At the HSE06 hybrid DFT level, a Zn atom (bonded to 5 O at 2.02 to 2.29 Å; 2.4 Å from the defect's centre; 0.6 Å into the amorphous In3GaZn2O8 from the interface) at an O vacancy with added H (charge +3; 1.1 Å into the amorphous In3GaZn2O8 from the interface) in a stack of bilayer of a-HfO2 on top of a-In3GaZn2O8 (remark: one small model of the interface; includes a wider rearrangement of the stack; atoms move off their sites; the passivant doesn't stay bonded at the defect) shows a q_IAO(Zn) in the ground state of 1.49 e.